DFT results

Q: What does DFT-PBE give for tetragonal TmBi2O4I (P4/mmm)?
A: The bulk modulus is 66 GPa.

Task: estimate the DFT (r2SCAN) result for orthorhombic Fe2NiPd (Pmmm).
Answer: density 9.21 g/cm³, cohesive energy 4.61 eV/atom and states at Fermi level 0.587 per eV per atom